Calculated properties

* a shorted capacitor of wurtzite Al0.86B0.14N (0001) between W-ended WN(0001) electrodes, 8 cation planes thick, ordered alloy with zigzag chains of the rarer cation, NiAs-type WN strained to fit the film, single domain: LDA on r2SCAN+rVV10 geometries (remark: not checked against measurements; the electrode is strained by up to 5.5%; an interface reacted) through-thickness electric field in the film (positive along P, negative against it) 1.6 MV/cm
* initially clean Rh(100) after adsorption of 3.5 Cl atoms per nm², reaction HCl(g) → Cl(surface) + 1/2 H2(g), 1.15 nm² cell: rev-vdW-DF2//r2SCAN+rVV10 (remark: r2SCAN+rVV10 missed its lab check) ΔEr averaged over coverage from 0 to this value -1.51 eV
* aminated monoclinic HfO2(001), with 3.8 bridging NH2 and 3.8 bridging OH per nm², band of the O-H stretch of hydrogen-bonded OH bonded to three Hf (one mode per cell) at the reacting site after the step N-H* + HfCl4 → N-HfCl3* + HCl, 1.1 nm² cell: PBEsol (remark: the product may have lower forms) avg. bond length (stretching bonds) 0.993 angstrom
* low-k organosilicate glass (SiCOH) with a 1:3 CH3:Si ratio (Si30C10O55H30 supercell), reaction Si-O + H2S → Si-SH + H-O of one molecule with one Si-O bond, at one 1.62 Å bond picked for a low transition state, with the attacked Si bonded to 4 O, and the leaving O to 2 Si at an angle of 122° to the bond, before the molecule comes: r2SCAN+rVV10 (remark: the glass is a bond-switching model) Bader charge on the attacked Si atom 3.26 e, QTAIM charge of the leaving O atom -1.63 e
* bilayer of ZrSSe (S-Zr-Se from the bottom) on GaSe midway between AbbA BaC and AbbA CbA stacking, sites lettered from the bottom, anions in capitals, strained to a common lattice: rev-vdW-DF2 (remark: not checked against measurements; sensitive to the choice of valence shells) relative energy ΔE referenced to AbbA BaC stacking 5.58 meV per unit cell, vertical separation between the closest atomic planes of neighboring layers 3.193 angstrom
* Dy2O3 (Ia-3), interstitial Pt atom: DD-RSH-CAM (remark: a further charge may be stable; a lower state may be missing; this method missed its lab check) highest stable charge state 4 e
* hydroxylated α-cristobalite SiO2(101) (single silanols, 4.9 OH/nm²), reaction Si-O-H* + Zr(NMe2)4 → Si-O-Zr(NMe2)3* + HNMe2 (next cycle's ligand exchange; following O-H* + SiCl4 → O-SiCl3* + HCl and then O-SiCl3* + H2O → O-SiCl2(OH)* + HCl and then O-SiCl2(OH)* + H2O → O-SiCl(OH)2* + HCl and then O-SiCl(OH)2* + H2O → O-Si(OH)3* + HCl; the grafted Si is bonded to one O of the surface), 1.63 nm² cell: HSE06-D3(BJ)//r2SCAN+rVV10 (remark: r2SCAN+rVV10 missed its lab check on barriers; no saddle was found; the barrier from the intact adsorbed state is unknown) largest energy rise from any state to any later state along the reaction coordinate, including product desorption 0.64 eV
* bare RuO2(110), ordered monolayer of the thiol C4H10S (R-SH → RS* + H*, R = butyl, H* on a surface anion), 5.1 molecules per nm², 2 per cell: rev-vdW-DF2 (remark: this kind of calculation missed its lab check; r2SCAN+rVV10's magnetism here may be an artefact; such changes were mostly too negative; without spin, though the layer may be magnetic) work function difference (coated minus uncoated) -2.23 eV
* atomic Ru adsorbed on Ru/Si-terminated CsCl-type RuSi(110) precovered with 12.3 Si per nm², 0.97 nm² cell: rev-vdW-DF2 (remark: this method missed its lab check on clean surfaces; the surface itself rearranges) E_f vs. bulk Ru -0.39 eV, coverage-induced change in adsorption energy from the clean surface (positive if weaker) -2.25 eV
* Mn substituting for Al at the coincidence interface of RhAl(110) with O-terminated α-quartz SiO2(0001), one solute atom per 1.25 nm², matched at 10:6 surface cells, rotated by 0°, SiO2 strained by 0.9% and -1.1%: r²SCAN (remark: this method missed its lab check; an idealized interface, with no sites tried inside the SiO2; the partner has distorted; the conductor would break within itself first; the fracture surfaces are metastable; the bare oxygen-rich face may have a lower form) Δ(2γ_int) per solute atom in the Rice-Wang model, solute on the RhAl fracture surface (negative = embrittling) -0.87 eV, shift in the work of separation per unit interface area due to segregation, for cleavage leaving the solute on RhAl -0.11 J m⁻²
* single-layer WSe2 nanosheet, one impact of a neutral 15 eV Ar atom, incident along the normal, aimed at a point 0.1 Å from the highest W atom, on a line that passes 1.84 Å from Se at the top and 1.87 Å from Se at the top, slab at 0 K, at the moment of the greatest force on the projectile: r2SCAN molecular dynamics (remark: one trajectory, not a mean) total force on the impinging particle 16.5 eV/Å, distance from the impinging particle to its closest selenium neighbor 2.15 angstrom, instantaneous penetration depth of the projectile from the topmost host atom (negative above it) -0.89 angstrom, projectile kinetic energy 2.51 eV
* amorphous In-Ga-Zn-O (In:Ga:Zn = 4:1:1), O atom (bonded to 2 In and 1 Ga; 2.73 Å from the defect) at an O vacancy holding one H (charge -1; as H on metal; the missing O was bonded to 3 In and 1 Zn; nearest metals In at 1.9 Å, Zn at 2.2 Å, In at 2.3 Å, In at 2.5 Å and Ga at 3.2 Å): r²SCAN (remark: not checked against measurements; a learned potential made the glass; it may ionize in a larger cell; metals trap two of the electrons, and in HSE06 such forms are almost never as stable as charge +1; without the cell's charged background, about 0.2 eV higher per unit of positive charge; with the core hole its sign may differ) initial-state oxygen 1s core-electron binding energy minus its mean value in the film without defects -0.66 eV, ΔEB(O 1s, initial state) with respect to the same site in the defect-free cell -0.10 eV
* amorphous In-Ga oxide (In:Ga = 1:5), O atom (bonded to 3 Ga at 1.84 to 1.91 Å), defect-free, quenched sample 4: r2SCAN with semicore states (remark: such values missed their lab check; a learned potential made the glass) ¹⁷O quadrupolar coupling constant C_Q 5.94 MHz
* single C atom adsorbed on monolayer hexagonal BN: r2SCAN+rVV10 (remark: not checked against measurements; the adatom is metastable, as it's lower once it enters or rearranges the surface) adsorption energy relative to the free atom (negative = bound) -1.069 eV
* Si0.5Ge0.5(100), with OH on each dimer's Si and H on its Ge, on alternate sides of the row, etch step (*GeH)(*Si)2Si(OH) + HF(g) → (*Si)2SiF(OH) + *GeH2 (HF breaking the Si-Ge dimer bond), at a site where one Si atom starts bonded to O at 1.66, Si at 2.35, Si at 2.37, Ge at 2.47 Å, 1.22 nm² cell: HSE06-D3(BJ)//r2SCAN+rVV10 (remark: not checked against measurements; one random arrangement of the alloy) adsorption energy of the unreacted molecule (negative = exothermic) -0.63 eV, E(product) − E(separated reactants) -1.37 eV
* a free-standing (-201) film of 6 cation layers cut from θ (C2/m) Al2O3, indexed on a 11.8 × 2.9 × 5.6 Å cell, 2×1 cell, with 4 H2O taken up on each face per 41 Å² cell: one-shot HSE06 on r2SCAN+rVV10 orbitals and geometries (remark: not checked against measurements; some molecules are loosely bound and turn easily; sensitive to the arrangement of H) IP − IP_bare (each from the bulk valence band edge and averaged over both faces) -1.30 eV
* rock-salt AlN co-doped with 8.33 at.% Mg and 8.33 at.% Sn (cation basis), stress-free, one quasi-random Al40Mg4Sn4N48 cell: HSE06 on r2SCAN+rVV10 geometries (remark: the same calculation in r2SCAN+rVV10 missed its lab check) ΔE relative to wurtzite 302.8 meV per formula unit
* rutile SnO2 (P42/mnm), Al on Sn's site, neutral, 1 unpaired electron, 1e20 defects/cm³: r2SCAN + T-matrix and Boltzmann transport (remark: this method missed its lab check; leaves out scattering by the defect's spin or reorientation; sensitive to a small gap between the defect's levels) in-plane (⊥ c) lattice thermal conductivity at 300 K 28.4 W/mK, lattice contribution to the thermal conductivity in the c direction at 300 K 39.8 W/mK
* α-GaN, Pb-for-Ga substitution, charge 0, spin 1/2, about C3v symmetry, nucleus: Ga with 4 N at 1.93 to 1.95 Å, 6.78 Å from the atom with the most spin, mean of 6 alike: PBEsol on HSE06 geometries (remark: the isotropic part lacks core polarization) ⁶⁹Ga isotropic hyperfine coupling 12.4 MHz, ⁶⁹Ga anisotropic hyperfine parameter b (A∥ = a + 2b) 0.42 MHz
* CH3CH(CH3)OH* → CH3CH(CH3)O* + H* step on an Ru(0001) slab with 1.9 chd per nm² already adsorbed, 1.59 nm² cell, chd: 1,3-cyclohexadiene: harmonic transition-state theory on optB88-vdW//rev-vdW-DF2 (remark: the same calculation in rev-vdW-DF2 missed its lab check on clean surfaces' barriers; may be too fast, as any rise to the separated fragments isn't counted) log₁₀ of the forward rate constant kf (s⁻¹) at 200 °C 8.6, log₁₀ of the forward rate constant kf (s⁻¹) at 300 °C 9.3, log₁₀ of the forward rate constant kf (s⁻¹) at 400 °C 9.8
* CaF2 (Fm-3m), Be on Ca's site: r2SCAN with HSE06 band edges (remark: a further charge may be stable) highest stable charge state 0.00 e, lowest stable charge state q -2 e
* first intermediate on the Si–N cleavage pathway for OH⁻ attack on the SiN_x model cluster Si(OH)3-NHSiH3 in water, 6 further explicit waters, etchant at 1 mol/L, associative path; at this point: adduct: ωB97M-V/SMD//B3LYP-D4 Si-N Wiberg bond order (bond to the leaving group) 0.73, IAO charge on the central Si atom 1.81 e, IAO atomic charge on the departing N atom -1.18 e
* Pca2₁ ZrO2 with 6.25% In on cation sites, compensated by vacancies on 1.56% of O sites, (001) film at +2% biaxial strain, one quasi-random Zr30In2O63 cell, uniform polarization reversal with oxygen crossing the cation planes, through Pbcm: r²SCAN (remark: not checked against measurements) polarization switching barrier 167.6 meV per formula unit, total energy change on polarization reversal with the dopant configuration frozen 11.5 meV per formula unit, ½ΔP on switching, c-axis component 72.1 μC/cm²
* symmetric [1-10] tilt boundary Σ19 (116) with N solute in its core in body-centred cubic W, interstitial, 3.23 solute atoms per nm²: r²SCAN nearest-neighbour N–W spacing (minimum) 2.04 angstrom, Bader charge of the N solute -1.52 e, increase in normal expansion over the pure, solute-free grain boundary 0.08 angstrom
* NbF5* → NbF4* + F* on the Si-terminated NbSi2(10-12) surface with 6.5 CH3/nm² preadsorbed, 1.53 nm² cell: rev-vdW-DF2 (remark: this method missed its lab check on clean surfaces' barriers; the surface itself rearranges; the layer rearranges into a higher form than its reference, and a lower one may exist; may include a further rebuilding of the surface; only an estimate, as no saddle converged; it binds differently on the clean surface) ΔETS relative to the clean surface (gas-phase reference for both) 1.31 eV
* zinc-blende GaP (F-43m), S on P's site next to a vacancy of P, in the lowest form on its migration path: r²SCAN (remark: a rival form or path lies close; not checked against measurements) V_rel (q = -2, EF = VBM) -5.1 Å^3, relaxation volume ΔV_rel of the -2 charge state, Fermi energy at the conduction band edge 1.0 Å^3
* surface reaction MoOBr4_ads → MoBr4_ads + O_ads on tetragonal MoSi2(110) terminated by both Mo and Si atoms: RPBE//rev-vdW-DF2 forward barrier Ea,fwd, referenced to the adsorbed reactant 0.79 eV, ETS − E(gas-phase reactant) -2.74 eV
* wurtzite ZnO with Zr on 4.17% of the cation sites and compensating vacancies on 4.17% of the cation sites, stress-free, one quasi-random Zn44Zr2O48 cell, single domain: r²SCAN (remark: not checked against measurements) stiffness matrix element C11 184 GPa, stiffness matrix element C12 112 GPa, stiffness matrix element C13 98 GPa, stiffness matrix element C33 162 GPa, stiffness matrix element C44 35 GPa
* pristine Ir(111), ordered monolayer of the alkyne C6H10 (R-C≡CH → RCC* + ½ H2, R = butyl), 3.93 molecules per nm², 1 per cell: r2SCAN+rVV10 on rev-vdW-DF2 geometries (remark: not checked against measurements; a thicker slab probably binds a little more strongly) energy change per molecule on reaction of the gas with the uncoated surface (negative if energy is released) -2.21 eV
* thermal ALD of Mo on Mo(110) from Mo(C6H6)2, then HCOOH, doses: 10 Pa for 2 s then 100 Pa for 10 s, with 5 s purges: a mean-field microkinetic model on rev-vdW-DF2 (worse than guessing on published processes) (remark: this model missed its lab check; the model has no sink for the precursor's carbon, so any that stays limits growth; saturation is unsure, as dense layers rebuild the surface; unlimited, CVD-like growth from an endless supply of gas, with solid C favoured; the precursor alone deposits more if its residues can form a compound; not yet steady) net Mo GPC at 400 °C 35 atoms/nm²
* Ga-Zn-O in the amorphous phase (Ga:Zn at. ratio 5:1), Ga atom (bonded to 4 O; to 5 O without the defect; 2.41 Å from the defect) at an O vacancy (charge +2; the missing O was bonded to 3 Ga; nearest metals Ga at 2.2 Å, Ga at 2.4 Å, Ga at 2.5 Å, Ga at 2.5 Å and Ga at 2.8 Å): LAK on r2SCAN geometries (remark: such values missed their lab check; a learned potential made the glass; includes a lasting rearrangement of the glass) ⁷¹Ga quadrupole coupling constant (C_Q) 12.1 MHz
* SiH3Cl* → SiH2Cl* + H* on the Si-terminated TaSi2(10-12) surface with 7.9 CH3/nm² preadsorbed, 1.53 nm² cell: optB88-vdW//rev-vdW-DF2 (remark: the same calculation in rev-vdW-DF2 missed its lab check on clean surfaces' barriers; the layer has a lower arrangement that the search missed; the surface itself rearranges; any barrier to entering the layer is left out) ETS − E(gas-phase reactant) -0.14 eV